Computed values

compound  space group  system  functional  remark  result
TiMnTe4  P-3m1, trigonal  (0001)-plane biaxial strain: +3%  BEEF-vdW  -  mean atomic volume 28.9 Å³ per atom
KLiNb2S6  R3  +3% biaxial strain in the (10-10) plane  DFT-LDA  -  theoretical direct gap Eg,dir 1.247 eV
ScPtAu7  Imm2, orthorhombic  -  GGA-PBEsol  -  heat of formation -0.30 eV/atom
ZnIn2GeO6  P4/mmm, tetragonal  -  r2SCAN meta-GGA  -  mean atomic volume 10.9 Å³ per atom
C10H20N6NiO8S2  P-1  at 2 GPa  HSE06+D3(BJ)  doubtful: the cell isn't fully relaxed  theoretical VBM–CBM gap 3.71 eV
Pt3Ni2  P-1, triclinic  treated as non-magnetic  GGA-PBEsol  -  mean atomic volume 13.3 Å³ per atom
Ca3SO6  R-3, rhombohedral  -  RPA@r2SCAN  -  heat of formation -2.42 eV/atom
δ′-NbN  -  uniaxial [11-20] strain of -1.5%  r2SCAN meta-GGA  -  mean ε_trans 0.373 %